First-principles data

At the DFT-r2SCAN level, the (10$\bar{1}$) face of HfO$_4$Sn (P2$_1$/c, No. 14) shows a surface energy γ of 1.59 J m-2.

According to DFT-HSE06, BeSe (P6$_3$mc, No. 186) has a calculated direct band gap of 5.10 eV, a density of 4.28 g/cm3 and an E$_{compound}$ − E$_{competing}$ phases of -936 meV/atom. In the lab, BeSe (zincblende, F-43m) shows a smallest direct gap of 5.5 eV (direct gap at zone centre) and a density of 4.32 g/cm³ (calculated density).